First-principles data

## In₅Al₃As₄Sb₄ [R3m, no. 160]
PET-OMat-S (machine-learned potential) results
lowest ω_opt(Γ) (< 0 if imaginary): 20.68 cm-1

## SnSeS₄ [P2/m, no. 10], at 4 gigapascals
optB88-vdW results
lowest ω_opt(Γ) (< 0 if imaginary): 78.13 cm-1

## RuPb₂ [I4/mcm, no. 140], at 1.5 gigapascals
DFT (r2SCAN) results
lowest ω_opt(Γ) (< 0 if imaginary): 49.50 cm-1

## CoPd₂Ni [P4/mmm, no. 123]
EAM (force field) results
lowest ω_opt(Γ) (< 0 if imaginary): 138.7 cm-1

## Ta₂WMo [F4̄3m, no. 216]
EAM (force field) results
lowest ω_opt(Γ) (< 0 if imaginary): 158.0 cm-1

## Co₂Ge₂Si [P3̄m1, no. 164]
MACE-MPA-0 (machine-learned potential) results
lowest ω_opt(Γ) (< 0 if imaginary): 141.8 cm-1

## BaLa2O4 [Cmcm]
DFT (r2SCAN) results
lowest ω_opt(Γ) (< 0 if imaginary): 30.60 cm-1

## Mg₆NiPtPd₄ [I4/mmm, no. 139], [001] axis strained uniaxially by -1.6%
MACE-MPA-0 (machine-learned potential) results
remark: doubtful: it relaxed to a cell whose proportions differ from the given one's by over 8%
lowest ω_opt(Γ) (< 0 if imaginary): 70.44 cm-1